DFT results

Formula & System & Method & Remark & Distance from the attacked S to the leaving S [Å] & Distance from the attacked S to the molecule's O [Å] & Distance from the molecule's O to the transferred H [Å] & Distance from the leaving S to the transferred H [Å] \\
\hline
amorphous GeS$_2$ network & reaction S-S + CH3OH → S-OCH3 + H-S of one molecule with one S-S bond, at one 2.05 Å bond picked as typical, with the attacked S bonded to 1 S and 1 Ge, and the leaving S to 1 S and 1 Ge at an angle of 93° to the bond, in the product & r2SCAN+rVV10 & a learned potential made the glass & 4.44 & 1.65 & 4.21 & 1.35 \\